carbon dioxide (CO2) in P3_121 by r2SCAN (remark: doubtful: it includes the strain energy of another functional's geometry) => ΔE relative to P41212 86.47 meV per atom